Computed values

Task: estimate the DFT-r2SCAN result for the Rh_Zr defect in monoclinic ZrO₂ (μ_tot(q = -4) = 1 μB, μ_tot(q = -5) = 0 μB, q = -4 in a metastable atomic configuration) (remark: one charge is never the lowest (negative U); it has rearranged away from the named sites; a lower electronic state was found; such values missed their lab check).
Answer: Franck–Condon shift dFC in charge state -4, from the geometry of charge state -5 1.03 eV and Franck–Condon shift dFC in charge state -5, from the geometry of charge state -4 1.51 eV